Simulation summary

compound	space group	system	theory	remark	result
In2SbTe	P4/mmm, #123	-	r²SCAN+rVV10	78% if the elements aren't told apart	share of the equilibrium shape on its main form of face 53 %
Hf5Al3C	P63/mcm	(11-22) surface	r²SCAN	-	surface energy 2.0 J/m²
NaYI4	P2/c, #13	-	r²SCAN	-	formation energy -1.6 eV per atom
PbPtTe	P213, #198	-	r²SCAN	-	bulk modulus 91 GPa
TiMo5	C2/m, #12	-	r²SCAN	-	formation energy -0.1 eV per atom
ZnSn(BO3)2	R-3, #148	-	r²SCAN+rVV10	-	shear modulus 80 GPa; Young's modulus 209 GPa
LaMnSi2	Cmcm, #63	double counting: fixed, kelvin: 600	r²SCAN+DMFT at 600 K with a fixed double counting	-	magnetic ions' share of the states at the poorer edge of the gap by DMFT, taken as 0 if there is no gap or a wide band sets it 0.00 %
AgPt2Se3	P-3m1	-	r²SCAN+rVV10	-	density 10.00 g/cm³; energy above competing phases -13 meV/atom; cohesive energy 4.28 eV/atom